Computed values

We ran DFT (PBE) on ordered Cd₁.₅Zn₁.₅P₂ (P-43m) (on the lattice of Mg3Zn3P4) and found that its ⟨dNN⟩ is 2.506 Å and its ⟨dNN⟩ (Cd site, 4-fold coordination) is 2.629 Å. We ran DFT (PBE) on ordered Ba₀.₅Sr₀.₅HfO₃ (P4/mmm) (+2% biaxial strain in the (001) plane, other dimensions held) and found that its ⟨dNN⟩ is 2.283 Å, its minimum distance from O to its nearest neighbors is 2.066 Å and its distance from O to its farthest first-shell neighbor is 2.134 Å. We ran DFT (PBEsol) on AsNbO₄ (Pna2₁) (+2.4% uniaxial strain along [001], other dimensions held) and found that its ⟨dNN⟩ is 1.858 Å, its minimum distance from Nb to its nearest neighbors is 1.848 Å and its distance from Nb to its farthest first-shell neighbor is 2.266 Å. When ordered Al₀.₂₅In₀.₇₅P₀.₂₅Sb₀.₇₅ (R3m) (on the lattice of AlIn3AsSb3) is calculated with DFT (PBEsol), the ⟨dNN⟩ is 2.612 Å and the ⟨dNN⟩ (P site, 4-fold coordination) is 2.588 Å. When PtPd₂Ni₃Si₃ (Amm2) (+2.25% shear strain between [010] and [001]) is calculated with DFT (PBE), the ⟨dNN⟩ is 2.367 Å, the minimum distance from Pd to its nearest neighbors is 2.438 Å and the distance from Pd to its farthest first-shell neighbor is 2.787 Å. We ran DFT (PBEsol) on CoCu₂ (I4/mmm) (+1.2% shear strain between [001] and [100]) and found that its ⟨dNN⟩ is 2.452 Å, its minimum distance from Co to its nearest neighbors is 2.452 Å and its distance from Co to its farthest first-shell neighbor is 2.525 Å. We ran DFT (PBEsol) on a sheet of ordered Sb₂S₁.₅Se₀.₅Te (+2.4% uniaxial strain in its plane, at right angles to a shortest lattice vector, other dimensions held) and found that its ⟨dNN⟩ is 2.762 Å, its vertical distance between the top and bottom atoms is 6.875 Å, its minimum distance from S to its nearest neighbors is 2.607 Å and its distance from S to its farthest first-shell neighbor is 3.039 Å. We ran DFT (PBE) on nitrate of soda (NaNO₃) (R32) (+4.5% shear strain between [1-100] and [0001]) and found that its ⟨dNN⟩ is 1.500 Å, its minimum distance from O to its nearest neighbors is 1.268 Å and its distance from O to its farthest first-shell neighbor is 1.268 Å. When dicalcium cuprate (Ca₂CuO₃) (Immm) (+1.2% shear strain between [001] and [100]) is calculated with r2SCAN meta-GGA, the ⟨dNN⟩ is 2.053 Å, the minimum distance from O to its nearest neighbors is 1.896 Å and the distance from O to its farthest first-shell neighbor is 1.943 Å. We ran DFT (PBE) on ordered CuIn₀.₅Ga₀.₅O₂ (Pmma) (+4.5% uniaxial strain along [001], other dimensions held) and found that its ⟨dNN⟩ is 1.940 Å, its minimum distance from Cu to its nearest neighbors is 1.875 Å and its distance from Cu to its farthest first-shell neighbor is 1.876 Å. When gadolinium scandium oxide (GdScO₃) (P3m1) (on the lattice of GdLuO3) is calculated with DFT (PBEsol), the ⟨dNN⟩ is 2.172 Å and the ⟨dNN⟩ (Sc site, 4-fold coordination) is 2.090 Å. When MnHfO₂Br₂ (Pmm2) (+3.6% uniaxial strain along [010], other dimensions held) is calculated with rev-vdW-DF2, the ⟨dNN⟩ is 2.280 Å, the minimum distance from Mn to its nearest neighbors is 2.216 Å and the distance from Mn to its farthest first-shell neighbor is 2.518 Å. When zinc-blende Si₀.₅Ge₀.₅ (F-43m) (+3.6% biaxial strain in the (110) plane, other dimensions held) is calculated with DFT (PBEsol), the ⟨dNN⟩ is 2.439 Å, the minimum distance from Si to its nearest neighbors is 2.439 Å and the distance from Si to its farthest first-shell neighbor is 2.472 Å. When Tl₄O₃ (P2₁/m) (on the lattice of In4O3) is calculated with PBE+D3(BJ), the ⟨dNN⟩ is 2.326 Å and the average first-shell bond length around the Tl site is 2.355 Å. We ran DFT (PBE) on Ti₂MoWCN (Imm2) (+1.5% biaxial strain in the (001) plane, other dimensions held) and found that its ⟨dNN⟩ is 2.039 Å, its minimum distance from C to its nearest neighbors is 2.054 Å and its distance from C to its farthest first-shell neighbor is 2.172 Å. When Mg₄ReN₄ (P-43m) (+3% biaxial strain in the (001) plane, other dimensions held) is calculated with DFT (PBEsol), the ⟨dNN⟩ is 2.097 Å, the minimum distance from Mg to its nearest neighbors is 2.159 Å and the distance from Mg to its farthest first-shell neighbor is 2.481 Å.